First-principles data

r2SCAN-D4//ωB97X-D3(BJ) predicts that the exchange reaction IrF6(g) + SiH2Cl2(g) → IrHF5(g) + SiHCl2F(g) (remark: not checked against measurements; strong spin-orbit coupling is left out) has an enthalpy change of the reaction at 298 K of -140.2 kJ mol⁻¹.
r2SCAN-D4//ωB97X-D3(BJ) predicts that the protonolysis reaction WF6(g) + CH3OH(g) → W(CH3O)F5(g) + HF(g) (remark: the same calculation in ωB97M-V missed its lab check on transition metals' reaction enthalpies) has an enthalpy change of the reaction at 298 K of -14.5 kJ mol⁻¹.
ωB97M-V//PBE0-D3(BJ) gives the gas-phase reaction InH2(NEt2) → InH2(NHEt) + C2H4 (remark: not checked against measurements) a reaction enthalpy ΔHr at T = 298 K of 72.6 kJ mol⁻¹, a Gibbs free energy of reaction at 298 K and 1 bar of 23 kJ mol⁻¹, a Gibbs free energy of reaction at 500 K and 1 bar of -11 kJ mol⁻¹ and a Gibbs free energy of reaction at 700 K and 1 bar of -46 kJ mol⁻¹.
PW6B95-D3(BJ)//ωB97X-D3(BJ) predicts that the gas-phase ligand exchange Ru(acac)2(CO)2 + Si2H6 → RuH(acac)(CO)2 + CH3C(O)CHC(CH3)OSiH2SiH3 (acac: acetylacetonate) (remark: not checked against measurements) has an enthalpy change of the reaction at 298 K of 21.7 kJ mol⁻¹.
PW6B95-D3(BJ)//ωB97X-D3(BJ) predicts that InCl3 + SiH4 → In(SiH3)Cl2 + HCl (silylation, gas phase) (remark: not checked against measurements) has an enthalpy change of the reaction at 298 K of 51.3 kJ mol⁻¹.
r2SCAN-D4//PBE0-D3(BJ) gives the gas-phase reaction IrH(PF3)4 → IrH(PF3)3 + PF3 (remark: not checked against measurements) a reaction enthalpy ΔrH at T = 298 K of 177.3 kJ mol⁻¹.
rev-vdW-DF2//PBE0-D3(BJ) predicts that the gas-phase reaction Ru(dmbd)(CO)3 → Ru(dmbd)(CO)2 + CO (dmbd: 2,3-dimethylbutadiene) (remark: the same calculation in ωB97M-V missed its lab check) has a reaction enthalpy ΔrH at T = 298 K of 179.7 kJ mol⁻¹.
ωB97M-V//PBE0-D3(BJ) gives the gas-phase reaction Ir(acac)(CO)2 → Ir(acac)(CO) + CO (acac: acetylacetonate) (remark: not checked against measurements) a reaction enthalpy ΔrH at T = 298 K of 273.8 kJ mol⁻¹.
PBE0-D3(BJ) predicts that the gas-phase reaction SiMe3(NMe2) → SiHMe3 + MeN=CH2 (remark: not checked against measurements) has a reaction enthalpy ΔHr at T = 298 K of 156.1 kJ mol⁻¹ and a ΔS_rxn at 298 K and 1 bar of 160 J/(mol K).
r2SCAN-D4//ωB97X-D3(BJ) predicts that the gas-phase insertion TaF5 + SiF2 → Ta(SiF3)F4 (remark: the same calculation in ωB97M-V missed its lab check on transition metals' reaction enthalpies) has an enthalpy change of the reaction at 298 K of -108.7 kJ mol⁻¹.
CCSD(T)//ωB97X-D3(BJ) gives the gas-phase addition MoO2Cl2 + SiH4 → MoH(O)(SiH3O)Cl2 (remark: not checked against measurements) an enthalpy change of the reaction at 298 K of -23.2 kJ mol⁻¹.
r2SCAN-D4//ωB97X-D3(BJ) gives the formation of PtH(OH)(PF3)3 from Pt(PF3)3 and H2O by gas-phase oxidative addition (remark: the same calculation in ωB97M-V missed its lab check on transition metals' reaction enthalpies; a species has a lower, rearranged form) an enthalpy change of the reaction at 298 K of 77.1 kJ mol⁻¹.